Computed values

[SevenNet-0 (machine-learned potential)] cubic perovskite RbCdF3, neutral Vac_{Cd}, 40-atom host supercell, chemical potentials taken from the elemental phases: defect formation energy = 6.0 eV
[r²SCAN] L12 Ni3Pt, neutral C_{i}, 32-atom simulation cell, Pt-rich chemical potentials (remark: doubtful: it includes the strain energy of another functional's geometry): defect formation energy = 0.7 eV
[MACE-MPA-0+D3(BJ) (machine-learned potential)] Hg3Zn2CdS3Se3 (P31m), neutral S_{Se}, 36-atom host supercell, chemical potentials taken from the elemental phases: defect formation energy = -0.2 eV
[vdW-DF-C09] Si5C3Ge2 (Cm), neutral Ge_{Si} (site 3 of 3), 30-atom host supercell, chemical potentials taken from the elemental phases (remark: doubtful: it includes the strain energy of another functional's geometry): defect formation energy = 0.8 eV
[GGA-PBEsol] PbSi4C5 (I-4), neutral Vac_{Si}, 30-atom host supercell, chemical potentials taken from the elemental phases: defect formation energy = 8.0 eV
[GGA-PBEsol] Na2NBr (P-6m2), neutral He_{i}, 32-atom host supercell, chemical potentials taken from the elemental phases: defect formation energy = 0.3 eV
[GGA-PBE] TaNbGa6 (C2/m), neutral Vac_{Ga} (next to 8 Ga, 3 Nb and 1 Ta), 24-atom host supercell, chemical potentials taken from the elemental phases: defect formation energy = 1.1 eV
[MACE-MPA-0 (machine-learned potential)] HfZrS3Te, neutral Te-on-S antisite (site 2 of 3) in a sheet, 36-atom cell, from the pure elements: defect formation energy = 1.0 eV